First-principles data

WC run on lonsdaleite Ge, (101̄0) slab, 17.3-Å-thick slab passivated with hydrogen finished: CBM depth below vacuum = 3.62 eV
HSE06@PBE run on theta-Al₂O₃ (C2/m), (1 0 0) slab, 17.2 Å thin film finished: CBM depth below vacuum = 2.10 eV; vs expt.: Al2O3 (phase not stated): electron affinity = 1.92 eV
DFT (PBEsol) run on Bi₄Sb₂Te₉, two-dimensional (2D) nanosheet finished: CBM depth below vacuum = 4.41 eV
HSE06@PBE run on B₄N₃P (R3̄m), two-dimensional (2D) nanosheet, layer number N = 1 (remark: doubtful) finished: CBM depth below vacuum = 2.20 eV